Compound  Symmetry  Theory  Total magnetic moment per atom [Bohr magnetons per atom]
Ba3MnPu2O9  P321  r2SCAN+U  0.00
ZrRhIrAl  F-43m  DFT (r2SCAN)  0.10